Calculated properties

| formula | symmetry | case | theory | remark | lowest stable charge state [e] |
|---|---|---|---|---|---|
| ZnInGaO4 | R3m | interstitial Fe | r²SCAN with HSE06 band edges | a lower state may be missing; a further charge may be stable | 0.00 |
| tellurium-I | - | C$_{i}$ center | DD-RSH-CAM | a lower state may be missing; this method missed its lab check | -1 |
| B-tantalum pentoxide | - | As$_{Ta}$ center | DFT-HSE06 | - | -2 |
| magnesium oxide (MgO) | - | Mn$_{i}$ center | r²SCAN with HSE06 band edges | a lower state may be missing; a further charge may be stable | 0.00 |
| cubic calcium fluoride (CaF$_{2}$) | Fm$\bar{3}$m | W$_{Ca}$ center | DD-RSH-CAM | a further charge may be stable | 0.00 |
| cubic diamond (carbon) | - | Mn$_{i}$ center | DFT-HSE06 | a lower state may be missing; a charge may not be stable; this method missed its lab check | -2 |
| monoclinic Al$_{7}$InN$_{8}$ | Cm | Mo$_{i}$ center, an ordered alloy | DD-RSH-CAM | a lower state may be missing; a further charge may be stable; this method missed its lab check | 0.00 |
| sapphire (alumina) | - | Ta$_{Al}$ center | r²SCAN with HSE06 band edges | a charge may not be stable | -2 |
| trigonal lithium niobate | - | As$_{i}$ center | DFT-HSE06 | a lower state may be missing; a further charge may be stable; this method missed its lab check | -1 |
| orthorhombic disilicon dinitride oxide (Si$_{2}$ON$_{2}$) | Cmc2$_{1}$ | Zn$_{Si}$ center | DD-RSH-CAM | - | -2 |
| zinc-blende cadmium sulfide | - | Cr$_{i}$ center | r²SCAN with HSE06 band edges | a lower state may be missing; a further charge may be stable | 0.00 |
| C-type yttrium oxide | - | Pt$_{i}$ center | r²SCAN with HSE06 band edges | a further charge may be stable; a lower state may be missing; a charge may not be stable; the carriers may be the host's own | -3 |
| h-boron nitride | P6$_{3}$/mmc | Mo$_{i}$ center | DFT-HSE06 | a lower state may be missing; a charge may not be stable; this method missed its lab check | -2 |
| triclinic HZO (HfZrO$_{4}$) | P$\bar{1}$ | Ge$_{Hf}$ center, an ordered alloy | DFT-HSE06 | - | -2 |
| t-zirconia | - | Pt$_{Zr}$ center | DFT-HSE06 | a further charge may be stable | -4 |
| 2H-tungsten diselenide | P6$_{3}$/mmc | Sn$_{Se}$ center | DFT-HSE06 | - | -2 |